Computed values

formula & system & method & density [g/cm³] & lattice constant along the unique axis [Å] \\
\hline
solid Ti(C8H14NO2)2(OiPr)2 (C8H14NO2 has SMILES CCN(CC)C(=O)C=C(C)[O-]) & molecular crystal, space group P21/c, 4 formula units per primitive cell, hypothetical packing copied from the Zr analogue & rev-vdW-DF2 & 1.262 & 15.765 \\